Calculated properties

crystal	symmetry	system	theory	remark	result	measured
K₂Ti₂O₅ (potassium dititanate)	C2/m	(010) surface plane, 3.8 Å film	r2SCAN	-	E_surf 0.55 J/m²	-
TaAlCo2Cu2	Imm2	-	r2SCAN	-	cell volume per atom 12.4 A^3/atom	-
AuNRhSr₂	P4/mmm	-	PBEsol	-	near-Fermi-level density of states (DOS, window half-width ≈ 0.4 eV) 0.377 states/eV per atom	-
Bi₄CdGa₄S (010) surface	R3m	8.9 Å film	r²SCAN+D4	-	ionization energy 4.49 eV	-
KCO₂H (100) surface	Cmcm	8.8 Å film	HISS	doubtful: it includes the strain energy of another functional's geometry	E_surf 0.28 J/m²	-
hexagonal zinc monoselenide	-	Ru(Zn), 1 in 18	HSE06	doubtful	calculated max. energy gap near E_F 0.955 eV; calculated occupied-unoccupied gap 0.955 eV	undoped ZnSe (wurtzite, P63mc): band gap = 2.8 eV (300 K, direct)
MoTi (010) surface	Pmmn	11.0 Å film	HSE06	doubtful: it includes the strain energy of another functional's geometry	E_surf 2.78 J/m²	-
Ge₄Pt₄Y₃	C2/m	Va(Ge)⁰ (3-fold site), 33-atom cell, from the pure elements	vdW-DF2	doubtful: it includes the strain energy of another functional's geometry	E_f 0.90 eV	-